Computed values

At the HSE level, substitutional Se on the F site (Se_F) in cubic calcium difluoride (remark: the host's gap may be too narrow; not checked against measurements) shows an ε(3+/+) − E_v of 3.02 eV, an E_c − ε(3+/+) of 6.42 eV, an ε(+/0) − E_v of 4.26 eV, an E_c − ε(+/0) of 5.18 eV, an ε(0/-) − E_v of 5.09 eV and an E_c − ε(0/-) of 4.36 eV.
At the HSE level, B on O's site in ZrSiO4 [I41/amd] (remark: an unsure finite-size correction; the host's gap may be too narrow) shows an ε(5+/3+) − E_v of 2.85 eV and an E_c − ε(5+/3+) of 3.61 eV.
At the HSE06 on r2SCAN geometries level, Sn interstitial in hydrogenated amorphous silicon carbonitride (a-SiCN:H, 21 at.% H) (averaged over the lowest-energy site in each cell) (remark: not checked against measurements; the glass is a bond-switching model; the guest binds to a flaw of the glass in some cells; charge or spin leaves the guest in some cells; a charge between them is left out, as it didn't stay on the guest) shows an ε(4+/2+) − E_v of 0.44 eV.
According to r2SCAN+rVV10 with HSE06 band edges, substitutional Au on the Mo site (Au_Mo) in orthorhombic molybdic oxide (remark: spin-orbit coupling matters here, and is left out; less sure for a partly filled d or f shell; the host's gap is unsure) has an ε(+/0) − E_v of 1.05 eV, an E_c − ε(+/0) of 2.20 eV, an ε(0/-) − E_v of 2.31 eV, an E_c − ε(0/-) of 0.93 eV, an ε(-/3-) − E_v of 2.35 eV and an E_c − ε(-/3-) of 0.90 eV.
According to HSE, the P_S defect in freestanding single-layer 2H-WS2 at −2% biaxial strain (remark: depends on the cell's size; such values missed their lab check) has an ε(0/-) − E_v of 0.60 eV, an E_c − ε(0/-) of 1.95 eV and an ε(0/-1) vs. vacuum of -5.43 eV.
According to HSE, a Ca–Ge defect pair (Ca_Y–Ge_Y) in cubic yttrium(III) oxide [Ia-3] (lowest formation energy configuration for each q) (remark: not checked against measurements) has an ε(2+/+) − E_v of 0.53 eV, a pressure coefficient of ε(+2/+1) − E_V of -22 meV/GPa and a pressure coefficient of E_C − ε(+2/+1) of 51 meV/GPa.
At the DD-r2SCAN level, substitutional N on the O site (N_O) in rutile stannic oxide (net magnetization 1 μB (q = 0), 0 μB (q = -1)) shows an ε(0/-) − E_v of 3.22 eV and an E_c − ε(0/-) of 0.77 eV.
According to r2SCAN with HSE06 band edges, substitutional Ba on the Hf site (Ba_Hf) in ordered Hf0.5Zr0.5O2 [Cmmm] (remark: the carriers may be the host's own; a charge may not be stable; the host's gap may be too narrow; the carriers probably lie mostly on the host's atoms) has an ε(2+/+) − E_v of 0.36 eV and an E_c − ε(2+/+) of 4.94 eV.
At the r2SCAN with HSE06 band edges level, an interstitial Ar atom (Ar_i) in B4C (tetraboron carbide) [Cm] (remark: the carriers may be the host's own; a lower state may be missing; the guest may have taken a host atom's site; the host's gap may be too narrow) shows an ε(2+/0) − E_v of 1.59 eV, an E_c − ε(2+/0) of 2.20 eV, an ε(0/2-) − E_v of 3.04 eV and an E_c − ε(0/2-) of 0.76 eV.
According to r2SCAN+rVV10 + spin-orbit coupling, Ti on W's site in free-standing monolayer WSe2 (2H) under 2% biaxial tension (remark: such values missed their lab check) has an ε(0/-) − E_v of 0.48 eV, an E_c − ε(0/-) of 0.68 eV, an ε(0/-1) vs. vacuum of -4.69 eV, an ε(-/2-) − E_v of 1.30 eV, an E_c − ε(-/2-) of -0.13 eV and an ε(-1/-2) vs. vacuum of -3.87 eV.
According to r²SCAN, Sc on Ce's site in ceria (CeO2) [Fm-3m] (net spin 2 μB at charge +1 and 1 μB at charge 0) (remark: the same atoms are lower as another defect; the host itself traps this carrier about as well; this method missed its lab check) has an ε(+/0) − E_v of 0.18 eV and an E_c − ε(+/0) of 2.06 eV.
At the r²SCAN level, a Ti–H defect pair (Ti_Hf–H_i) in baddeleyite-type hafnium dioxide (net magnetization 1 μB (q = -2), 2 μB (q = -3)) (remark: the pair isn't bound at some charges; one charge would lose its carrier to a band; this method missed its lab check) shows an ε(2-/3-) − E_v of 4.64 eV and an E_c − ε(2-/3-) of -0.05 eV.
According to DD-r2SCAN, a N–H defect pair (N_As–H_i) in GaAs (gallium(III) arsenide) (μ_tot(q = 0) = 1 μB, μ_tot(q = -1) = 0 μB, q = -1 in a metastable atomic configuration) (remark: one charge would lose its carrier to a band) has an ε(0/-) − E_v of 1.35 eV and an E_c − ε(0/-) of 0.00 eV.
At the DD-RSH-CAM level, an interstitial As atom (As_i) in ordered Mg0.5Zn0.5Se [P-4m2] (alloy with ordered site occupancies) (remark: a lower state may be missing; the guest may have taken a host atom's site; a charge may not be stable; this method missed its lab check) shows an ε(3+/2+) − E_v of 0.90 eV, an E_c − ε(3+/2+) of 2.85 eV, an ε(2+/+) − E_v of 1.02 eV and an E_c − ε(2+/+) of 2.74 eV.
According to r2SCAN with HSE06 band edges, substitutional Ir on the Al site (Ir_Al) in cubic aluminium phosphide (remark: spin-orbit coupling matters here, and is left out; less sure for a partly filled d or f shell) has an ε(2+/+) − E_v of 0.47 eV, an E_c − ε(2+/+) of 1.82 eV, an ε(+/0) − E_v of 1.14 eV, an E_c − ε(+/0) of 1.14 eV, an ε(0/-) − E_v of 1.64 eV and an E_c − ε(0/-) of 0.64 eV.
According to DD-r2SCAN, Ge on Al's site next to a vacancy of O in alpha-Al2O3 [R-3c] (net spin 1 μB at charge +2 and 0 μB at charge +1) (remark: one charge is never the lowest (negative U)) has an ε(2+/+) − E_v of 3.44 eV and an E_c − ε(2+/+) of 6.71 eV.